{"formula": "LaNbNi2Sn2", "sg": "Pmn2_1, No. 31", "xc": "r2SCAN meta-GGA", "electron occupation of the 5d subshell per lanthanum atom": 2.4, "VBM-referenced center of mass of the occupied La 5d partial DOS [eV]": -2.04, "electron occupation of the 4f subshell per lanthanum atom": 0.2, "VBM-referenced center of mass of the occupied La 4f partial DOS [eV]": -1.54, "electron occupation of the 4d subshell per niobium atom": 4.2, "VBM-referenced center of mass of the occupied Nb 4d partial DOS [eV]": -2.24}